Relaxed structures from a DFT study of a Si dangling bond (backed by three Si, a centre of the Pb family) near the interface of SiO2 on Si(001)

They can include metastable forms and reference structures, such as a clean host or a free molecule. Learned potentials proposed many of the starting structures, and made any amorphous part.

A reaction's end (H8O87Si166), relaxed in r2SCAN:
261
Lattice="12.1738 0 0 0 12.1738 0 -0.3008 0.1299 29.8115" pbc="T T T"
O 0.975 8.328 0.001
O 5.984 6.07 0.1
Si 9.367 11.249 0.115
O 3.819 1.39 0.211
Si 2.468 8.953 0.41
Si 2.269 0.923 0.541
O 10.426 10.089 0.479
Si 4.495 5.552 0.638
Si 11.735 7.678 0.632
Si 7.122 10.566 0.631
Si 5.296 1.923 0.701
Si 11.916 3.909 0.731
Si 7.47 6.616 0.673
Si 9.569 3.284 0.895
O 9.887 0.306 1.013
Si 2.329 10.983 1.685
Si 3.527 7.339 1.823
Si 6.121 0.08 1.925
Si 1.123 2.435 1.948
Si 7.212 8.588 1.933
Si 10.915 9.431 1.924
Si 8.422 4.965 2.037
Si 12.109 5.869 1.983
Si 4.829 3.737 2.072
Si 9.669 1.395 2.22
Si 4.181 11.561 3.148
Si 5.333 8.009 3.241
Si 0.52 10.418 3.166
Si 2.925 3.142 3.316
Si 1.772 6.641 3.259
Si 9.047 9.093 3.332
Si 7.812 0.69 3.435
Si 11.589 1.784 3.45
Si 6.651 4.285 3.412
Si 10.256 5.556 3.388
Si 1.13 8.55 4.543
Si 3.552 1.221 4.563
Si 5.999 6.179 4.644
Si 4.758 9.804 4.629
Si 10.883 3.68 4.695
Si 2.37 4.918 4.723
Si 8.448 10.962 4.67
Si -0.043 12.111 4.724
Si 7.211 2.482 4.79
Si 9.658 7.344 4.761
Si 1.786 0.611 6.018
Si 5.337 1.835 6.022
Si 0.527 4.307 6.049
Si 4.207 5.529 6.04
Si 11.528 7.972 6.021
Si 2.935 9.157 5.972
Si 6.6 10.369 6.012
Si 10.266 11.558 6.048
Si 9.071 3.074 6.081
Si 7.806 6.737 6.061
Si 9.674 1.229 7.4
Si 1.147 2.455 7.37
Si 4.78 3.676 7.383
Si 8.434 4.904 7.416
Si -0.068 6.137 7.393
Si 3.569 7.355 7.378
Si 7.208 8.56 7.411
Si 10.884 9.758 7.419
Si 2.363 10.967 7.381
Si 5.99 12.195 7.38
Si 7.826 0.638 8.736
Si 11.499 1.858 8.745
Si 2.96 3.078 8.742
Si 1.757 6.727 8.75
Si 4.176 11.574 8.75
Si 6.604 4.271 8.759
Si 10.276 5.525 8.752
Si 5.388 7.941 8.767
Si 9.046 9.146 8.773
Si 0.536 10.396 8.757
Si -0.069 0.054 10.119
Si 3.565 1.246 10.095
Si 7.235 2.457 10.116
Si 10.901 3.693 10.108
Si 2.374 4.898 10.114
Si 5.984 6.094 10.128
Si 9.642 7.309 10.138
Si 1.129 8.552 10.093
Si 4.786 9.767 10.12
Si 8.437 10.996 10.103
Si 2.949 9.141 11.449
Si 1.75 0.662 11.488
Si 5.395 1.845 11.451
Si 9.065 3.101 11.468
Si 0.57 4.274 11.477
Si 4.171 5.492 11.521
Si 7.811 6.682 11.5
Si 11.486 7.934 11.459
Si 6.611 10.396 11.466
Si 10.264 11.625 11.455
Si 9.69 1.294 12.821
Si -0.032 6.105 12.806
Si 7.189 8.546 12.789
Si 10.844 9.774 12.777
Si 2.335 10.964 12.78
Si 5.996 12.222 12.834
Si 1.191 2.482 12.902
Si 4.806 3.635 12.856
Si 8.434 4.868 12.908
Si 3.534 7.346 12.853
Si 8.996 9.197 14.115
Si 0.502 10.347 14.113
Si 4.142 11.555 14.146
Si 7.839 0.743 14.156
Si 11.499 1.898 14.221
Si 10.34 5.524 14.164
Si 1.739 6.695 14.248
Si 5.376 7.97 14.169
Si 3.057 3.006 14.301
Si 6.578 4.223 14.285
Si 9.714 7.401 15.435
Si 8.384 11.061 15.431
Si 5.97 6.158 15.505
Si -0.08 12.174 15.469
Si 10.904 3.733 15.602
Si 2.499 4.892 15.606
Si 1.058 8.546 15.556
Si 4.781 9.773 15.552
Si 3.594 1.095 15.655
Si 7.164 2.384 15.744
Si 7.942 6.587 16.661
Si 10.283 11.434 16.736
Si 2.837 9.346 16.822
Si 6.46 10.909 16.769
Si 1.79 0.116 16.887
Si 8.895 3.553 16.881
Si 0.658 4.291 16.888
Si 11.257 8.458 16.878
Si 5.573 1.022 16.986
Si 4.298 5.561 17.037
O 8.294 5.061 17.141
O 10.736 9.947 17.263
O 2.336 10.808 17.331
H 4.792 4.336 17.734
O 0.426 5.707 17.671
H 10.013 0.129 17.913
O 7.857 7.608 17.934
O 0.941 3.164 18.014
O 3.067 8.414 18.168
O 6.91 10.15 18.172
O 1.34 0.729 18.31
O 9.242 3.095 18.42
O 11.363 7.826 18.385
Si 4.146 7.301 18.664
Si 11.695 6.329 18.844
Si 7.037 8.672 18.823
O 10.35 5.473 19.014
O 5.54 8.078 18.971
Si 1.63 2.15 19.085
Si 4.669 1.285 19.186
O 3.263 2.098 19.183
Si 9.671 4.128 19.6
O 4.426 11.965 19.825
O 2.176 4.148 20.013
O 5.648 2.117 20.187
H 1.527 4.846 20.192
O 0.397 6.323 20.201
O 3.716 6.757 20.163
O 7.829 8.812 20.224
O 8.397 4.603 20.449
O 0.778 1.911 20.458
O 10.782 3.401 20.485
H 2.164 11.021 20.534
H 2.778 4.138 20.764
O 6.076 5.737 20.797
Si 3.487 11.376 21.035
O 8.02 1.499 21.103
H 2.385 8.03 21.105
O 8.688 11.156 21.131
O 10.586 0.859 21.167
Si 11.547 2.173 21.183
Si 4.714 6.369 21.399
Si 6.558 2.034 21.517
Si 7.266 4.923 21.529
Si 8.101 9.708 21.543
Si 9.104 0.441 21.668
Si 0.513 6.987 21.677
O 1.667 8.107 21.743
O 4.17 10.064 21.703
O 6.697 3.528 22.128
O 11.28 7.658 22.058
O 3.366 0.347 22.182
O 3.991 5.209 22.282
O 5.062 7.683 22.255
O 6.696 9.83 22.322
O 9.17 9.055 22.546
O 5.872 1.079 22.645
O 0.808 5.715 22.636
Si 5.219 9.256 22.613
O 11.785 2.658 22.714
O 7.776 5.841 22.764
Si 4.34 1.13 23.198
O 3.892 2.682 23.157
O 9.974 4.585 23.192
Si 10.365 8.25 23.241
O 9.012 0.516 23.285
Si 3.883 4.227 23.579
Si 11.002 3.515 23.838
Si 8.952 5.65 23.86
O 9.724 7.043 24.118
Si 1.082 5.321 24.175
O 11.284 9.149 24.231
O 4.975 9.437 24.212
O 2.461 4.509 24.275
O 11.295 0.24 24.462
Si 9.845 0.937 24.595
O 4.242 0.454 24.673
O 10.095 2.528 24.736
O -0.089 4.338 24.719
O 5.052 4.527 24.659
O 1.15 6.676 25.032
O 1.696 11.993 24.96
O 4.794 7.058 25.144
O 8.385 5.098 25.26
Si 5.432 8.509 25.465
O 7.06 8.491 25.608
Si 0.22 12.161 25.606
Si 11.18 9.38 25.842
Si 3.087 12.278 25.755
O 9.07 0.46 25.907
Si 4.945 5.62 25.856
O 9.587 9.425 26.101
O -0.244 10.754 26.303
Si 1.126 7.382 26.484
O 2.266 8.53 26.506
O 0.314 1.322 26.563
O 11.869 8.137 26.641
Si 8.071 9.265 26.622
O 2.911 1.4 26.722
Si 7.751 5.071 26.74
O 6.281 5.741 26.743
O 3.317 11.01 26.725
O 3.675 5.231 26.755
O 7.456 10.755 26.808
O 4.823 8.977 26.895
O 7.458 3.55 27.185
Si 8.277 12.097 27.186
Si 3.327 9.487 27.262
Si 1.559 1.927 27.456
O 1.747 3.549 27.614
O 1.393 6.209 27.589
O 8.733 5.879 27.748
O 7.265 1.032 27.762
Si 2.48 5.002 27.81
O 8.167 8.473 28.026
Si 7.285 2.514 28.406
O 9.323 11.725 28.361
Si 8.741 7.152 28.789
O 3.02 9.395 28.849
O 1.277 1.205 28.88
H -0.159 4.279 29.133
O 5.893 2.615 29.243
H 6.037 10.481 29.197
O 8.564 2.793 29.347
O 3.17 5.154 29.269
O 10.273 7.423 29.317

A reaction's end (H8O87Si166), relaxed in r2SCAN:
261
Lattice="12.1738 0 0 0 12.1738 0 -0.3008 0.1299 29.8115" pbc="T T T"
O 0.976 8.325 -0.002
O 5.984 6.065 0.101
Si 9.368 11.246 0.108
O 3.82 1.386 0.209
Si 2.471 8.95 0.403
Si 2.27 0.921 0.539
O 10.428 10.087 0.474
Si 4.494 5.548 0.636
Si 11.737 7.673 0.628
Si 7.124 10.562 0.628
Si 5.298 1.919 0.697
Si 11.918 3.905 0.731
Si 7.472 6.612 0.67
Si 9.57 3.281 0.891
O 9.886 0.303 1.007
Si 2.332 10.98 1.682
Si 3.529 7.338 1.821
Si 6.124 0.076 1.923
Si 1.125 2.431 1.949
Si 7.215 8.585 1.931
Si 10.918 9.428 1.919
Si 8.424 4.962 2.034
Si 12.112 5.866 1.98
Si 4.83 3.733 2.07
Si 9.671 1.391 2.216
Si 4.184 11.557 3.147
Si 5.336 8.005 3.239
Si 0.523 10.414 3.164
Si 2.928 3.137 3.316
Si 1.775 6.638 3.257
Si 9.051 9.09 3.33
Si 7.814 0.685 3.433
Si 11.59 1.779 3.448
Si 6.653 4.28 3.41
Si 10.258 5.551 3.386
Si 1.135 8.546 4.542
Si 3.555 1.217 4.563
Si 6.002 6.175 4.641
Si 4.763 9.8 4.629
Si 10.885 3.675 4.694
Si 2.373 4.915 4.722
Si 8.452 10.958 4.67
Si -0.04 12.107 4.724
Si 7.214 2.478 4.789
Si 9.662 7.34 4.76
Si 1.789 0.606 6.019
Si 5.34 1.831 6.023
Si 0.529 4.302 6.047
Si 4.21 5.525 6.039
Si 11.533 7.968 6.02
Si 2.941 9.152 5.972
Si 6.605 10.365 6.014
Si 10.27 11.555 6.05
Si 9.073 3.069 6.081
Si 7.809 6.732 6.059
Si 9.677 1.226 7.403
Si 1.152 2.452 7.37
Si 4.783 3.673 7.384
Si 8.435 4.9 7.415
Si -0.064 6.132 7.392
Si 3.577 7.35 7.379
Si 7.215 8.554 7.412
Si 10.889 9.752 7.419
Si 2.369 10.961 7.382
Si 5.995 12.191 7.382
Si 7.829 0.636 8.741
Si 11.504 1.855 8.747
Si 2.964 3.076 8.745
Si 10.276 5.521 8.748
Si 1.764 6.72 8.749
Si 6.605 4.269 8.761
Si 5.397 7.933 8.77
Si 9.053 9.14 8.774
Si 0.543 10.387 8.758
Si 4.182 11.568 8.752
Si -0.062 0.046 10.116
Si 3.571 1.243 10.096
Si 7.234 2.458 10.121
Si 10.905 3.694 10.106
Si 2.383 4.897 10.121
Si 5.993 6.088 10.14
Si 9.647 7.301 10.141
Si 1.133 8.541 10.094
Si 4.793 9.758 10.121
Si 8.443 10.991 10.104
Si 2.956 9.127 11.447
Si 1.756 0.655 11.485
Si 5.394 1.845 11.46
Si 9.069 3.105 11.464
Si 0.57 4.284 11.476
Si 4.18 5.489 11.537
Si 7.822 6.676 11.512
Si 11.492 7.917 11.463
Si 6.618 10.387 11.468
Si 10.272 11.616 11.453
Si 9.692 1.294 12.805
Si -0.02 6.103 12.834
Si 7.19 8.54 12.799
Si 10.841 9.756 12.77
Si 2.34 10.95 12.77
Si 5.999 12.214 12.832
Si 1.185 2.485 12.883
Si 4.815 3.634 12.877
Si 8.462 4.866 12.923
Si 3.538 7.342 12.87
Si 7.854 0.723 14.142
Si 9.003 9.177 14.122
Si 0.506 10.32 14.093
Si 4.145 11.533 14.138
Si 11.497 1.907 14.201
Si 10.366 5.513 14.208
Si 5.378 7.967 14.187
Si 3.026 3.02 14.295
Si 6.614 4.212 14.293
Si 1.751 6.703 14.286
Si 8.382 11.047 15.421
Si -0.107 12.158 15.399
Si 5.982 6.153 15.513
Si 9.727 7.402 15.468
Si 3.591 1.087 15.617
Si 10.948 3.708 15.646
Si 1.058 8.559 15.586
Si 4.778 9.771 15.576
Si 7.208 2.348 15.741
Si 2.532 4.916 15.664
H 4.587 3.603 15.944
H 5.042 3.381 16.496
Si 7.945 6.576 16.674
Si 10.279 11.448 16.714
Si 1.752 0.144 16.792
Si 6.468 10.908 16.777
Si 8.919 3.538 16.894
Si 11.255 8.48 16.91
Si 2.819 9.405 16.853
Si 5.562 1.003 16.991
Si 0.694 4.34 16.955
O 8.31 5.045 17.134
Si 4.342 5.663 17.139
O 10.741 9.978 17.273
O 2.305 10.875 17.333
O 0.37 5.801 17.603
H 10.024 0.177 17.868
O 7.797 7.566 17.966
O 1.199 0.82 18.168
O 1.063 3.405 18.246
O 4.891 4.476 18.182
O 6.965 10.153 18.165
O 3.041 8.551 18.252
O 9.267 3.103 18.439
O 11.343 7.869 18.425
Si 4.128 7.433 18.708
Si 7.049 8.687 18.847
Si 11.702 6.365 18.86
H 5.223 4.764 19.043
O 10.358 5.497 19.022
Si 1.575 2.105 19.058
O 5.526 8.185 19.057
Si 4.623 1.336 19.194
O 3.185 2.127 19.249
Si 9.668 4.162 19.607
O 4.388 12.007 19.817
O 5.618 2.154 20.19
O 0.43 6.345 20.183
O 3.704 6.782 20.167
O 7.875 8.817 20.227
O 8.365 4.634 20.417
O 0.782 1.991 20.466
O 10.755 3.447 20.529
H 2.161 11.016 20.547
O 6.019 5.689 20.778
Si 3.484 11.388 21.04
O 10.589 0.895 21.143
O 7.998 1.486 21.071
H 2.376 8.02 21.128
O 8.728 11.163 21.119
Si 11.535 2.219 21.201
Si 4.685 6.382 21.415
Si 6.545 2.033 21.509
Si 7.248 4.923 21.52
Si 8.135 9.721 21.543
Si 9.109 0.46 21.647
Si 0.525 6.945 21.677
O 4.197 10.084 21.689
O 1.7 8.044 21.812
O 6.716 3.521 22.131
O 11.294 7.642 22.052
O 3.348 0.35 22.192
O 5.112 7.703 22.224
O 3.975 5.268 22.34
O 6.724 9.856 22.31
O 5.859 1.075 22.63
O 9.197 9.069 22.55
Si 5.249 9.273 22.596
O 11.771 2.663 22.739
O 0.759 5.675 22.652
O 7.755 5.856 22.742
O 3.895 2.692 23.15
Si 4.33 1.14 23.197
O 9.939 4.573 23.199
Si 10.384 8.239 23.232
O 9.015 0.546 23.263
Si 3.854 4.233 23.584
Si 8.926 5.658 23.849
Si 10.977 3.522 23.86
O 9.714 7.041 24.103
Si 1.057 5.304 24.187
O 11.3 9.132 24.232
O 4.996 9.44 24.196
O 2.428 4.478 24.289
O 11.286 0.243 24.46
Si 9.835 0.939 24.59
O 4.237 0.461 24.671
O 5.022 4.513 24.677
O 10.077 2.527 24.758
O -0.125 4.342 24.751
O 1.143 6.663 25.04
O 1.689 12 24.954
O 4.803 7.056 25.126
O 8.345 5.117 25.247
Si 5.437 8.507 25.451
O 7.064 8.483 25.605
Si 0.214 12.163 25.602
Si 11.181 9.377 25.839
Si 3.081 12.28 25.75
O 9.051 0.44 25.889
Si 4.929 5.623 25.856
O 9.587 9.427 26.091
O -0.246 10.754 26.297
Si 1.117 7.375 26.489
O 2.262 8.519 26.506
O 0.309 1.321 26.564
O 11.863 8.137 26.648
Si 8.073 9.261 26.618
O 2.906 1.396 26.724
Si 7.732 5.075 26.735
O 3.309 11.005 26.714
O 3.652 5.263 26.756
O 6.258 5.737 26.757
O 7.449 10.746 26.812
O 4.82 8.976 26.878
O 7.456 3.55 27.179
Si 8.271 12.09 27.18
Si 3.324 9.482 27.251
Si 1.554 1.927 27.455
O 1.744 3.548 27.614
O 1.373 6.209 27.605
O 8.725 5.879 27.739
O 7.266 1.032 27.756
Si 2.467 5.007 27.814
O 8.174 8.473 28.023
Si 7.285 2.514 28.4
O 9.322 11.724 28.353
Si 8.741 7.147 28.784
O 3.023 9.392 28.842
O 1.274 1.206 28.881
H -0.157 4.274 29.133
O 5.894 2.612 29.24
H 6.036 10.476 29.196
O 8.565 2.794 29.342
O 3.166 5.149 29.272
O 10.273 7.414 29.315

A reaction's end (H8O87Si166), relaxed in HSE06:
261
Lattice="12.1738 0 0 0 12.1738 0 -0.3008 0.1299 29.8115" pbc="T T T"
O 0.968 8.329 0.033
O 5.981 6.084 0.13
Si 9.37 11.262 0.135
O 3.814 1.378 0.252
Si 2.462 8.95 0.423
O 10.432 10.114 0.513
Si 2.264 0.922 0.575
Si 4.49 5.56 0.644
Si 5.294 1.914 0.722
Si 7.464 6.628 0.703
Si 11.727 7.686 0.658
Si 7.128 10.573 0.656
Si 11.907 3.914 0.766
Si 9.561 3.296 0.927
O 9.87 0.329 1.023
Si 2.326 10.981 1.705
Si 3.52 7.342 1.837
Si 10.913 9.44 1.948
Si 6.117 0.079 1.95
Si 1.117 2.439 1.974
Si 12.101 5.877 2.007
Si 7.206 8.598 1.958
Si 4.823 3.742 2.076
Si 8.415 4.977 2.063
Si 9.661 1.404 2.241
Si 0.521 10.421 3.186
Si 4.175 11.563 3.164
Si 2.923 3.151 3.327
Si 1.768 6.648 3.274
Si 5.324 8.017 3.254
Si 6.639 4.291 3.423
Si 10.249 5.565 3.407
Si 9.043 9.1 3.351
Si 7.806 0.694 3.454
Si 11.583 1.787 3.466
Si 3.546 1.229 4.569
Si 5.991 6.188 4.65
Si 1.128 8.555 4.558
Si 4.75 9.81 4.642
Si 10.876 3.686 4.704
Si 2.367 4.926 4.733
Si 8.443 10.968 4.684
Si -0.048 12.115 4.738
Si 7.202 2.491 4.799
Si 9.653 7.352 4.778
Si 1.781 0.622 6.023
Si 5.329 1.844 6.026
Si 4.202 5.541 6.046
Si 11.524 7.982 6.03
Si 2.93 9.166 5.983
Si 6.592 10.378 6.018
Si 9.062 3.083 6.084
Si 0.52 4.317 6.051
Si 7.797 6.745 6.066
Si 10.26 11.565 6.058
Si 5.984 0.033 7.38
Si 9.665 1.24 7.401
Si 1.142 2.468 7.368
Si 4.774 3.688 7.383
Si 8.425 4.913 7.415
Si -0.074 6.146 7.395
Si 3.567 7.365 7.383
Si 7.199 8.57 7.411
Si 10.877 9.766 7.425
Si 2.357 10.979 7.383
Si 7.817 0.652 8.735
Si 11.491 1.874 8.737
Si 2.954 3.092 8.737
Si 10.265 5.535 8.745
Si 1.753 6.738 8.746
Si 4.17 11.588 8.745
Si 6.596 4.284 8.757
Si 5.386 7.951 8.771
Si 9.033 9.158 8.768
Si 0.53 10.409 8.756
Si -0.076 0.073 10.105
Si 3.561 1.261 10.085
Si 7.226 2.473 10.112
Si 10.89 3.707 10.099
Si 2.371 4.912 10.107
Si 5.983 6.103 10.13
Si 9.621 7.318 10.123
Si 1.123 8.562 10.085
Si 4.782 9.783 10.111
Si 8.428 11.01 10.096
Si 5.385 1.862 11.444
Si 11.463 7.948 11.428
Si 2.948 9.151 11.434
Si 10.255 11.652 11.436
Si 1.744 0.678 11.467
Si 9.055 3.122 11.459
Si 0.561 4.293 11.457
Si 4.167 5.505 11.515
Si 7.808 6.687 11.505
Si 6.602 10.413 11.459
Si 10.833 9.793 12.734
Si 5.996 0.07 12.825
Si 9.672 1.315 12.806
Si -0.063 6.125 12.771
Si 3.53 7.359 12.841
Si 7.176 8.56 12.775
Si 2.33 10.979 12.75
Si 1.187 2.501 12.871
Si 4.805 3.653 12.851
Si 8.437 4.875 12.921
Si 8.989 9.236 14.072
Si 0.497 10.342 14.065
Si 4.134 11.57 14.115
Si 7.825 0.784 14.158
Si 11.495 1.922 14.18
Si 10.353 5.526 14.174
Si 1.698 6.732 14.195
Si 5.374 7.97 14.164
Si 3.037 3.041 14.277
Si 6.576 4.223 14.292
Si 9.724 7.452 15.377
Si 8.366 11.085 15.404
Si -0.112 12.171 15.381
Si 2.438 4.946 15.543
Si 5.969 6.152 15.508
Si 1.051 8.567 15.536
Si 4.764 9.789 15.523
Si 3.579 1.12 15.609
Si 10.919 3.712 15.615
Si 7.157 2.406 15.781
Si 7.971 6.636 16.606
Si 6.435 10.928 16.736
Si 10.274 11.457 16.689
Si 1.756 0.122 16.77
Si 2.828 9.378 16.809
Si 8.908 3.588 16.903
Si 0.667 4.33 16.916
Si 11.249 8.489 16.851
Si 5.528 1.025 16.978
Si 4.201 5.636 16.957
O 8.468 5.155 17.069
O 10.736 9.982 17.223
O 2.312 10.848 17.287
O 0.356 5.764 17.614
H 4.487 4.377 17.675
H 10.031 0.17 17.857
O 7.863 7.649 17.883
O 6.876 10.171 18.139
O 1.233 0.777 18.167
O 1.089 3.359 18.165
O 3.073 8.49 18.18
O 9.367 3.178 18.422
O 6.579 3.809 18.364
O 11.356 7.877 18.359
Si 4.13 7.333 18.626
H 6.695 4.67 18.77
Si 7.031 8.693 18.779
Si 11.73 6.4 18.857
O 5.551 8.065 18.918
Si 1.584 2.087 19.023
H 6.292 3.232 19.082
O 10.391 5.563 19.133
Si 4.577 1.25 19.195
O 3.196 2.132 19.234
Si 9.73 4.189 19.636
O 4.28 11.946 19.818
O 3.758 6.715 20.108
O 5.609 2.019 20.21
O 0.499 6.445 20.15
O 7.823 8.841 20.176
O 0.795 1.972 20.433
O 10.809 3.437 20.532
O 8.438 4.611 20.49
H 2.093 10.972 20.663
O 6.119 5.707 20.796
O 10.595 0.881 21.133
O 7.993 1.423 21.095
H 2.413 8.077 21.143
Si 3.437 11.348 21.092
Si 11.559 2.192 21.19
O 8.758 11.125 21.158
Si 4.734 6.345 21.363
Si 6.546 1.966 21.538
Si 8.121 9.685 21.52
Si 7.29 4.89 21.561
Si 9.133 0.427 21.666
Si 0.571 6.983 21.664
O 4.189 10.059 21.712
O 1.754 8.065 21.839
O 11.341 7.67 22.048
O 6.703 3.476 22.088
O 3.357 0.324 22.231
O 5.092 7.675 22.194
O 4.04 5.211 22.276
O 6.718 9.819 22.298
O 9.17 8.972 22.497
O 0.788 5.692 22.614
Si 5.247 9.232 22.596
O 5.863 1.04 22.678
O 11.802 2.618 22.731
O 7.768 5.771 22.824
Si 4.333 1.117 23.235
O 3.911 2.668 23.166
O 9.98 4.534 23.219
Si 10.387 8.218 23.211
O 9.056 0.544 23.278
Si 3.896 4.223 23.55
Si 11.032 3.489 23.858
Si 8.977 5.612 23.888
Si 1.097 5.313 24.144
O 9.757 7.004 24.085
O 2.477 4.511 24.241
O 11.252 9.146 24.222
O 5.008 9.395 24.195
O 11.306 0.214 24.49
Si 9.866 0.927 24.613
O 5.057 4.511 24.645
O 4.238 0.452 24.711
O -0.057 4.324 24.712
O 10.142 2.507 24.777
O 1.171 6.665 25.005
O 1.7 11.978 24.992
O 4.801 7.037 25.16
O 8.441 5.092 25.309
Si 5.437 8.488 25.47
O 7.06 8.485 25.636
Si 0.225 12.132 25.636
Si 4.953 5.589 25.849
Si 11.174 9.352 25.835
Si 3.085 12.267 25.79
O 9.064 0.443 25.905
O 9.589 9.394 26.123
O -0.244 10.718 26.308
Si 1.135 7.359 26.46
O 2.263 8.516 26.511
O 0.319 1.284 26.601
O 11.874 8.104 26.61
Si 8.074 9.255 26.645
O 6.291 5.713 26.729
O 2.908 1.38 26.762
Si 7.764 5.059 26.767
O 3.693 5.184 26.755
O 7.472 10.748 26.83
O 3.313 10.996 26.751
O 4.812 8.969 26.887
O 7.467 3.543 27.213
Si 8.289 12.092 27.2
Si 3.32 9.469 27.27
Si 1.557 1.911 27.487
O 1.751 3.532 27.638
O 1.408 6.185 27.558
O 7.286 1.032 27.776
Si 2.493 4.985 27.806
O 8.719 5.874 27.793
O 8.163 8.468 28.049
Si 7.29 2.508 28.431
O 9.329 11.726 28.379
Si 8.735 7.153 28.82
O 1.273 1.207 28.917
O 3.011 9.375 28.857
H -0.171 4.279 29.167
H 6.04 10.488 29.226
O 5.894 2.587 29.261
O 3.177 5.171 29.264
O 10.262 7.428 29.349
O 8.553 2.809 29.383
